Calculated properties

formula, symmetry, theory, formation energy from the elements [eV per atom]
AgMnP2O8, P-1, r²SCAN+U, -1.86
C14H16O4, P-1, r²SCAN+rVV10, -0.27
Ca2FeRhO6, P21/c, r²SCAN+U, -2.12
YGdF6, P-6, DFT-r2SCAN, -4.43
Ti2Ni3Te3O16, Cm, r²SCAN+U, -1.60
AuAg2Cu2Pd2, C2/m, DFT-r2SCAN, -0.04
Pb4GeTe5, I4, r²SCAN+rVV10, -0.38
Co2MnLa, Pmmn, DFT-r2SCAN, 0.07
V4AgS8, C2/m, DFT-r2SCAN, -0.97
K3LaSm2S6, C2/m, r²SCAN+rVV10, -2.18
ScSe3, Cmcm, r²SCAN+rVV10, -1.15
LaLiCsCl5, C2/c, r²SCAN+rVV10, -2.48